crystal; symmetry; case; method; surface energy [J/m²]
Au₃Pt(010) surface; C2/m; 4.3 Å thick film; EAM (force field); 0.72